First-principles data

r²SCAN-D4//ωB97X-D3(BJ) predicts that the gas-phase dissociative electron attachment e⁻ + AlCl(NMe2)2 → AlCl(NMe2)⁻ + NMe2 (remark: not checked against measurements) has a minimum energy thermochemically required for the reaction at 0 K of 2.01 eV.
ωB97M-V//ωB97X-D3(BJ) predicts that MgCl⁺ formation from gas-phase MgClI (e⁻ + MgClI → MgCl⁺ + I + 2e⁻) (remark: not checked against measurements) has a minimum energy thermochemically required for the reaction at 0 K of 11.01 eV.
PBE0-D3(BJ)//ωB97X-D3(BJ) gives electron-attachment-induced NH3 loss from gas-phase BF3(NH3) giving BF3⁻ (remark: not checked against measurements) a minimum energy thermochemically required for the reaction at 0 K of 1.32 eV.
ωB97M-V//ωB97X-D3(BJ) predicts that the gas-phase dissociative ionization e⁻ + SiMe3(nPr) → SiMe3⁺ + nPr + 2 e⁻ (remark: not checked against measurements) has a minimum energy thermochemically required for the reaction at 0 K of 9.91 eV.
B2GP-PLYP-D3(BJ)//ωB97X-D3(BJ) predicts that the gas-phase ion-pair formation e⁻ + SiH2(SH) → SiH2⁺ + SH⁻ + e⁻ (remark: not checked against measurements) has a minimum energy thermochemically required for the reaction at 0 K of 9.60 eV.
PBE0-D3(BJ)//ωB97X-D3(BJ) gives the gas-phase DEA reaction Ir(O)H2 + e⁻ → Ir(O)H⁻ + H (remark: not checked against measurements) a minimum energy thermochemically required for the reaction at 0 K of 0.87 eV.
ωB97M-V//ωB97X-D3(BJ) gives the reaction SnCl4(NH3)(g) + e⁻ → SnCl3(NH3)⁺(g) + Cl⁻(g) + e⁻ (remark: not checked against measurements) a minimum energy thermochemically required for the reaction at 0 K of 6.83 eV.
ωB97M-V//ωB97X-D3(BJ) predicts that the gas-phase dissociative ionization e⁻ + ZrF4(py) → ZrF3(py) + F⁺ + 2 e⁻ (py: pyridine) (remark: not checked against measurements) has a minimum energy thermochemically required for the reaction at 0 K of 24.05 eV.
PBE0-D3(BJ)//ωB97X-D3(BJ) predicts that the gas-phase dissociative electron attachment e⁻ + Ta(OEt)3 → Ta(OEt)2 + OEt⁻ (remark: not checked against measurements; a ground state's spin is unsure) has a minimum energy thermochemically required for the reaction at 0 K of 3.26 eV.
B2GP-PLYP-D3(BJ)//ωB97X-D3(BJ) predicts that the gas-phase dissociative electron attachment e⁻ + TiF4(NMe3) → TiF3(NMe3)⁻ + F (remark: not checked against measurements; a ground state's spin is unsure) has a minimum energy thermochemically required for the reaction at 0 K of 5.67 eV.
B2GP-PLYP-D3(BJ)//ωB97X-D3(BJ) predicts that SH⁻ formation via the gas-phase ion-pair process Nb(SH) + e → SH⁻ + Nb⁺ + e (remark: not checked against measurements; an atom's spin-orbit lowering may be too small) has a minimum energy thermochemically required for the reaction at 0 K of 8.12 eV.
PBE0-D3(BJ)//ωB97X-D3(BJ) predicts that the gas-phase ion-pair formation e⁻ + SnMe(OH) → Sn(OH)⁺ + CH3⁻ + e⁻ (remark: not checked against measurements) has a minimum energy thermochemically required for the reaction at 0 K of 9.22 eV.
r²SCAN-D4//ωB97X-D3(BJ) gives the gas-phase dissociative ionization e⁻ + GaMe2(OCH2CF3) → GaMe(OCH2CF3) + CH3⁺ + 2 e⁻ (remark: not checked against measurements) a minimum energy thermochemically required for the reaction at 0 K of 13.12 eV.
r²SCAN-D4//ωB97X-D3(BJ) predicts that the gas-phase dissociative electron attachment e⁻ + Mo(iPrCp)H2 → MoH2 + iPrCp⁻ (remark: not checked against measurements) has a minimum energy thermochemically required for the reaction at 0 K of 1.59 eV.
B2GP-PLYP-D3(BJ)//ωB97X-D3(BJ) gives the gas-phase dissociative ionization e⁻ + Ni(CO)2(thf) → Ni(CO)(thf) + CO⁺ + 2 e⁻ (thf: tetrahydrofuran) (remark: not checked against measurements) a minimum energy thermochemically required for the reaction at 0 K of 15.58 eV.
r²SCAN-D4//ωB97X-D3(BJ) gives the gas-phase dissociative ionization e⁻ + Ti(NEtMe)4 → Ti(NEtMe)3 + NEtMe⁺ (rearranged) + 2 e⁻ (remark: not checked against measurements) a minimum energy thermochemically required for the reaction at 0 K of 8.68 eV.